- diamond cubic Si (Fd-3m, no. 227), substitutional arsenic impurity complexed with a substitutional zinc impurity, charge 0, spin 1/2, about Cs symmetry, nucleus: Si with 4 Si at 2.36 to 2.37 Å, 2.36 Å from the atom with the most spin, mean of 2 alike: r2SCAN on HSE06 geometries (remark: the isotropic part lacks core polarization) isotropic ²⁹Si hyperfine coupling a -10.8 MHz, axial ²⁹Si hyperfine coupling b (A∥ = a + 2b) -4.64 MHz